When amorphous Sn65In19Si16 oxide is calculated with r2SCAN with HSE06's shift (remark: a learned potential made the glass), the calculated Tauc gap is 2.58 eV and the optical constant n at 633 nm is 1.968.
We ran r2SCAN with HSE06's shift on non-crystalline Ge0.34Sb0.06Te0.48Se0.12 (remark: a learned potential made the glass; this method failed a lab check: Tauc gap, between like materials) and found that its calculated Tauc gap is 0.509 eV.
We ran r²SCAN on non-crystalline Hf0.74Ti0.26O2 (remark: a learned potential made the glass) and found that its static relative permittivity εr is 21.8.
When non-crystalline In0.18Sb0.2Te0.62 is calculated with r²SCAN (remark: a learned potential made the glass), the static relative permittivity εr is 29.9.
We ran r2SCAN with HSE06's shift on non-crystalline AlBaSiOxNy (Al:Ba:Si = 62:20:18, O:N = 66:34) (remark: a learned potential made the glass) and found that its calculated Tauc gap is 4.29 eV and its optical constant n at 633 nm is 1.832.
We ran r2SCAN+rVV10 on non-crystalline C–H (69 at.% C and 31 at.% H, mass density 2.512 g cm⁻³) (remark: a learned potential made the glass) and found that its Young's modulus is 385 GPa, its mean coordination number (MCN) is 3.59, its mean nearest-neighbour bond distance is 1.498 angstrom, its ΔE_form is 0.313 eV per atom and its pressure P is 20 GPa.
When non-crystalline BSiOxNy (B:Si = 67:33, O:N = 74:26) is calculated with r2SCAN with HSE06's shift (remark: a learned potential made the glass), the calculated Tauc gap is 5.18 eV and the optical constant n at 633 nm is 1.567.
When a-W0.5Zr0.5 is calculated with r²SCAN (remark: a learned potential made the glass), the volumetric mass density is 11.59 g/cm3, the mean coordination number (MCN) is 12.6, the mean nearest-neighbour bond distance is 3.050 angstrom and the ΔE_form is 0.230 eV per atom.
When amorphous In20Si16Se64 is calculated with r2SCAN with HSE06's shift (remark: a learned potential made the glass), the optical constant n at 1550 nm is 2.414.
We ran r2SCAN with HSE06's shift on non-crystalline HfScSiOxNy (Hf:Sc:Si = 74:18:8, O:N = 83:17) (remark: a learned potential made the glass) and found that its calculated Tauc gap is 4.24 eV and its optical constant n at 633 nm is 2.163.
We ran r2SCAN+rVV10 on amorphous arsenic-antimony-tellurium-selenium (17 at.% As, 11 at.% Sb, 43 at.% Te and 29 at.% Se) (remark: a learned potential made the glass) and found that its volumetric mass density is 5.299 g/cm3, its Young's modulus is 18.0 GPa, its mean coordination number (MCN) is 2.40, its mean nearest-neighbour bond distance is 2.663 angstrom and its ΔE_form is 0.0217 eV per atom.
When non-crystalline Ta0.43Zr0.43Y0.14O2.145 is calculated with r2SCAN with HSE06's shift (remark: a learned potential made the glass), the calculated Tauc gap is 4.88 eV and the optical constant n at 633 nm is 2.139.
We ran r2SCAN+rVV10 on non-crystalline Hf0.7Sr0.3O1.7 (remark: a learned potential made the glass) and found that its volumetric mass density is 7.740 g/cm3, its Young's modulus is 106 GPa, its average cation CN is 6.36, its mean nearest-neighbour bond distance is 2.258 angstrom and its ΔE_form is -3.63 eV per atom.
When non-crystalline Ge0.26Te0.599Se0.141 is calculated with HSE06 (remark: a learned potential made the glass), the calculated energy gap excluding band tails is 1.36 eV.
We ran r2SCAN with HSE06's shift on amorphous As30Ge11Te43S16 (remark: a learned potential made the glass) and found that its optical constant n at 1550 nm is 3.648.
When non-crystalline Si0.58P0.16Ti0.15B0.11O2.025 is calculated with r2SCAN+rVV10 (remark: a learned potential made the glass), the volumetric mass density is 2.363 g/cm3, the Young's modulus is 54.3 GPa, the average cation CN is 3.99, the mean nearest-neighbour bond distance is 1.627 angstrom and the ΔE_form is -2.84 eV per atom.
We ran r²SCAN on non-crystalline Ge0.3Zn0.29Sn0.24Si0.17O1.71 (remark: a learned potential made the glass) and found that its static relative permittivity εr is 9.73.
When non-crystalline ZrMgSrOxNy (Zr:Mg:Sr = 80:12:8, O:N = 83:17) is calculated with r2SCAN with HSE06's shift (remark: a learned potential made the glass), the calculated Tauc gap is 3.96 eV and the optical constant n at 633 nm is 2.224.
We ran r2SCAN with HSE06's shift on non-crystalline Ta0.93Lu0.07O2.43 (remark: a learned potential made the glass) and found that its calculated Tauc gap is 4.65 eV and its optical constant n at 633 nm is 2.110.
We ran r2SCAN with HSE06's shift on non-crystalline Ge0.06Sb0.31Se0.63 (remark: a learned potential made the glass; this method failed a lab check: Tauc gap, between like materials) and found that its calculated Tauc gap is 1.45 eV.
We ran r²SCAN on non-crystalline Hf0.65Ta0.25Zr0.1O2.125 (remark: a learned potential made the glass) and found that its static relative permittivity εr is 20.1.
When non-crystalline SiAlOxNy (Si:Al = 79:21, O:N = 73:27) is calculated with r²SCAN (remark: a learned potential made the glass), the static relative permittivity εr is 5.60.
We ran r2SCAN+rVV10 on amorphous Si67Al33 oxynitride with 25% N (remark: a learned potential made the glass) and found that its volumetric mass density is 2.769 g/cm3, its Young's modulus is 139 GPa, its average cation CN is 4.07, its mean nearest-neighbour bond distance is 1.713 angstrom and its ΔE_form is -2.50 eV per atom.
We ran r²SCAN on amorphous Mo66Cu34 (remark: a learned potential made the glass) and found that its volumetric mass density is 9.645 g/cm3, its mean coordination number (MCN) is 12.6, its mean nearest-neighbour bond distance is 2.766 angstrom and its ΔE_form is 0.337 eV per atom.